{"formula": "Au3Pd8", "sg": "C2/m, monoclinic", "case": "Li atom occupying an Au lattice site (Li_Au) (next to 12 Pd), on 1 of 9 sublattice sites", "xc": "GAM", "remark": "doubtful: it includes the strain energy of another functional's geometry", "substitutional energy [eV]": -0.2}
{"formula": "tetragonal MoSrO4", "case": "Ta atom occupying a Mo lattice site (Ta_Mo), on 1 of 4 sublattice sites", "xc": "PBEsol", "substitutional energy [eV]": 0.2}
{"formula": "ScPdGa4", "sg": "P21/m", "case": "Cd substituting for Ga (10-fold site), 1 in 16", "xc": "PET-OMAD-S (machine-learned potential)", "substitutional energy [eV]": 0.4}
{"formula": "MgBa2O3", "sg": "C2/c, monoclinic", "case": "S atom occupying an O lattice site (S_O) (site 1 of 4), on 1 of 12 sublattice sites", "xc": "HSE06", "substitutional energy [eV]": 2.1}
{"formula": "L10 IrNb", "case": "Pd atom occupying a Nb lattice site (Pd_Nb), on 1 of 16 sublattice sites", "xc": "rMS-RPBEl", "remark": "doubtful: it includes the strain energy of another functional's geometry", "substitutional energy [eV]": 0.5}
{"formula": "SnAg2Te3", "sg": "Fdd2, orthorhombic", "case": "Cl atom occupying a Te lattice site (Cl_Te) (site 1 of 3), on 1 of 12 sublattice sites", "xc": "LDA", "remark": "doubtful: it includes the strain energy of another functional's geometry", "substitutional energy [eV]": -0.6}
{"formula": "IrCo7", "sg": "Fm-3m", "case": "Cu substituting for Co (next to 12 Co), 1 in 28", "xc": "TM", "remark": "doubtful: it includes the strain energy of another functional's geometry", "substitutional energy [eV]": 0.3}
{"formula": "In3ZnAsTe4", "sg": "P1, triclinic", "case": "Cd atom occupying a Zn lattice site (Cd_Zn), on 1 of 4 sublattice sites", "xc": "LDA", "remark": "doubtful: it includes the strain energy of another functional's geometry", "substitutional energy [eV]": 0.1}
{"formula": "InCa3NSb2", "sg": "Immm, orthorhombic", "case": "Si atom occupying a Sb lattice site (Si_Sb), on 1 of 10 sublattice sites", "xc": "LDA", "remark": "doubtful: it includes the strain energy of another functional's geometry", "substitutional energy [eV]": 1.9}
{"formula": "SnHgAg2STe3", "sg": "Cm, monoclinic", "case": "Ge atom occupying a Sn lattice site (Ge_Sn), on 1 of 4 sublattice sites", "xc": "MACE-MPA-0+D3(BJ) (machine-learned potential)", "substitutional energy [eV]": 0.3}
{"formula": "ordered In0.8Al0.2As0.6Sb0.4", "sg": "P1, triclinic", "case": "Hf atom occupying an In lattice site (Hf_In) (site 2 of 4), on 1 of 12 sublattice sites", "xc": "HSE06", "remark": "doubtful", "substitutional energy [eV]": 1.1}
{"formula": "Co2AlSi2", "sg": "P-3m1", "case": "In substituting for Co, 1 in 12", "xc": "r²SCAN+rVV10", "substitutional energy [eV]": 3.9}
{"formula": "Ni5GeSi", "sg": "P4/mmm", "case": "Bi substituting for Ge, 1 in 4", "xc": "HSE06", "substitutional energy [eV]": 1.6}
{"formula": "GaPt2CaSi", "sg": "Cmme, orthorhombic", "case": "Zn atom occupying a Pt lattice site (Zn_Pt) (5-fold site), on 1 of 12 sublattice sites", "xc": "SevenNet-0 (machine-learned potential)", "substitutional energy [eV]": 1.5}
{"formula": "MgMnAu2", "sg": "P4/mmm", "case": "Re substituting for Mn, 1 in 8", "xc": "PBEsol", "remark": "doubtful", "substitutional energy [eV]": 2.2}
{"formula": "ordered CuIn0.5Al0.5S1.5Se0.5", "sg": "P1, triclinic", "case": "Hg atom occupying a Cu lattice site (Hg_Cu) (site 1 of 2), on 1 of 8 sublattice sites", "xc": "PBEsol", "substitutional energy [eV]": 1.5}
{"formula": "cubic NbC", "case": "Ru atom occupying a Nb lattice site (Ru_Nb), on 1 of 16 sublattice sites", "xc": "r2SCAN", "substitutional energy [eV]": 3.5}
{"formula": "CdGeN2", "sg": "I-42d, tetragonal", "case": "Ga atom occupying a Cd lattice site (Ga_Cd), on 1 of 10 sublattice sites", "xc": "PBEsol", "remark": "doubtful", "substitutional energy [eV]": -0.4}
{"formula": "Sn8Cu3Au5", "sg": "P3m1, trigonal", "case": "Al atom occupying a Sn lattice site (Al_Sn) (site 6 of 8), on 1 of 24 sublattice sites", "xc": "r²SCAN+SOC", "remark": "doubtful: it includes the strain energy of another functional's geometry", "substitutional energy [eV]": -0.1}
{"formula": "MAX-phase GaTi2N", "case": "Ge atom occupying a Ga lattice site (Ge_Ga), on 1 of 8 sublattice sites", "xc": "HSE06", "substitutional energy [eV]": 0.0}
{"formula": "Ni2YLaGe4", "sg": "C2, monoclinic", "case": "Sb atom occupying a Ge lattice site (Sb_Ge) (site 1 of 4), on 1 of 16 sublattice sites", "xc": "r2SCAN", "substitutional energy [eV]": 0.4}
{"formula": "TiSi2", "sg": "P3212, trigonal", "case": "Pb atom occupying a Si lattice site (Pb_Si), on 1 of 18 sublattice sites", "xc": "LDA", "remark": "doubtful: it includes the strain energy of another functional's geometry", "substitutional energy [eV]": 2.5}
{"formula": "G-phase Al16Ni7Ti6", "case": "Zn atom occupying an Al lattice site (Zn_Al) (12-fold site), on 1 of 16 sublattice sites", "xc": "BEEF-vdW", "substitutional energy [eV]": 0.6}
{"formula": "TiZnN2", "sg": "I-42d, tetragonal", "case": "C atom occupying a N lattice site (C_N), on 1 of 16 sublattice sites", "xc": "PBEsol", "substitutional energy [eV]": 4.1}
{"formula": "TiP2O6F2", "sg": "P-3, trigonal", "case": "Sb atom occupying a P lattice site (Sb_P), on 1 of 6 sublattice sites", "xc": "HSE06+D3(BJ)", "substitutional energy [eV]": 5.1}
{"formula": "Ca5SrSe6", "sg": "C2/m, monoclinic", "case": "Cl atom occupying a Se lattice site (Cl_Se) (site 1 of 2), on 1 of 18 sublattice sites", "xc": "r2SCAN", "remark": "doubtful", "substitutional energy [eV]": 0.7}
{"formula": "Al4Ga3N7", "sg": "Cm, monoclinic", "case": "Ge atom occupying a Ga lattice site (Ge_Ga) (site 1 of 3), on 1 of 6 sublattice sites", "xc": "PET-MAD-S 1.6 (machine-learned potential)", "substitutional energy [eV]": 0.6}
{"formula": "A15 Mo3Ge", "case": "Sn atom occupying a Mo lattice site (Sn_Mo), on 1 of 24 sublattice sites", "xc": "LDA", "remark": "doubtful: it includes the strain energy of another functional's geometry", "substitutional energy [eV]": 2.8}
{"formula": "Pt7ZrGe2", "sg": "Fmmm, orthorhombic", "case": "Cu atom occupying a Pt lattice site (Cu_Pt) (10-fold site), on 1 of 21 sublattice sites", "xc": "r2SCAN", "substitutional energy [eV]": 0.9}
{"formula": "Sn3Au8Ba3", "sg": "P-1, triclinic", "case": "As atom occupying a Sn lattice site (As_Sn) (5-fold site), on 1 of 6 sublattice sites", "xc": "MACE-MPA-0 (machine-learned potential)", "substitutional energy [eV]": 0.2}
{"formula": "In7P6As", "sg": "R3m, rhombohedral", "case": "Ge atom occupying an In lattice site (Ge_In) (site 2 of 7), on 1 of 21 sublattice sites", "xc": "HSE06", "remark": "doubtful: it includes the strain energy of another functional's geometry", "substitutional energy [eV]": 1.7}
{"formula": "Ti5ZnGa2", "sg": "C2/m", "case": "Hg substituting for Zn, 1 in 4", "xc": "r2SCAN", "substitutional energy [eV]": 0.1}